formula & space group & system & method & remark & result \\
\hline
Co₃CuAu₅In₆ & P31m, trigonal & intermediate defect pair & HSE06 hybrid DFT & doubtful & total magnetic moment per cell 12.28 μB \\
NbV₅Ni₂ & P4̄m2, tetragonal & - & SevenNet-0 (machine-learned potential) & - & VRH shear modulus G 49.77 GPa; Hill Young's modulus EH 136.5 GPa; ω_max(Γ) of the simulation cell 245.8 1/cm; alloy formation enthalpy from the Pm3̄n parent compounds V₃Ni and Nb₃Ni 34.05 meV per atom; polycrystalline Poisson's ratio ν (Hill average) 0.371; polycrystalline longitudinal elastic wave velocity vl 5.835 km s⁻¹ \\
(100) RhCo₈ surface & I4/mmm, tetragonal & 3.7 Å thick & PBEsol+SOC & - & magnetization M 1.7 μB/atom \\
Ti3TaCoAl5 & P4mm & (110) surface, 4.0 Å film & r2SCAN+rVV10 & - & work function 4.2 eV \\
(110) CsBaIrH₆ surface & F4̄3m, cubic & 5.8 Å thick & rSCAN & - & electron affinity 1.0 eV \\
YNbSe₄ & C2/c, monoclinic & - & r2SCAN meta-GGA & - & enthalpy of formation -1.3 eV/atom \\
MgZrSe₂ & P6₃/mmc, hexagonal & - & HISS & - & calculated band gap 0.8 eV \\
Y₂ZnGa₃ & P3m1, trigonal & neutral vacant gallium site (Va_Ga) (site 1 of 3), pure-element reservoirs, 24-atom supercell & DFT (PBEsol) & doubtful: it relaxed to a cell whose proportions differ from the given one's by over 8% & ΔEf 1.6 eV \\